bare monoclinic HfO2(001), surface Hf atom (bonded to 6 O; 0.8 Å below the adsorbate-free surface's top heavy atom) beside intact adsorbed RuCp2, coverage 0.95 per nm² by r2SCAN ΔSCF on r2SCAN+rVV10 geometries (remark: its lab check passed, but had no case like this; the surface is metastable, as it has a lower form; a bond of the surface opens; less sure for a transition metal in a compound) → ΔE_B(Hf 4f7/2) relative to the substrate line -0.25 eV, ΔBE_initial(Hf 4f7/2) vs. substrate peak -0.35 eV, Hf 4f7/2 XPS shift due to final-state effects, measured from the substrate's own peak 0.10 eV